Calculations on K₂UCl₅ (space group Pnma) with r²SCAN+U yield a site-projected magnetic moment of U of 2.73 μB.
Calculations on FeTi2O2(PO4)2 (space group P21/c) with r²SCAN+U yield a site-projected magnetic moment of Fe of 3.49 μB.
Calculations on KYb₂F₇ (space group Cmmm) with r2SCAN meta-GGA yield a site-projected magnetic moment of Yb of 0.97 μB.
Calculations on La₃FeO₇ (space group Cmcm) with r²SCAN+U yield a site-projected magnetic moment of Fe of 2.93 μB.
Calculations on Rb₂SrUSe₄ (space group P2/m) with r²SCAN+rVV10 yield a site-projected magnetic moment of U of 2.01 μB.
Calculations on Fe₉ZnSi₂ (space group I4/mmm) with r2SCAN meta-GGA yield a site-projected magnetic moment of Zn of -0.08 μB and a site-projected magnetic moment of Si of -0.10 μB.
With r2SCAN meta-GGA, we obtain for Zr₃Zn₃O (space group Fd3̄m) a site-projected magnetic moment of Zr of 0.04 μB.
With r2SCAN meta-GGA, we obtain for Na₆NpO₆ (space group R3̄) a site-projected magnetic moment of Np of 1.05 μB and a site-projected magnetic moment of O of -0.05 μB.
Calculations on Ti2VCo3 (space group P-3m1) with r2SCAN meta-GGA yield a site-projected magnetic moment of Ti of -0.30 μB and a site-projected magnetic moment of V of 1.06 μB.
With r2SCAN meta-GGA, we obtain for CuZnF₄ (space group I4̄) a site-projected magnetic moment of Cu of 0.75 μB and a site-projected magnetic moment of F of 0.06 μB.
Calculations on Cs₂PuO₂Cl₄ (dicesium plutonyl tetrachloride) (space group C2/m) with r²SCAN+U yield a site-projected magnetic moment of Pu of 1.64 μB and a site-projected magnetic moment of O of -0.11 μB.
Calculations on Sr₂NiPtO₆ (space group C2/m) with r²SCAN+U yield a site-projected magnetic moment of Ni of 1.72 μB and a site-projected magnetic moment of Pt of 0.64 μB.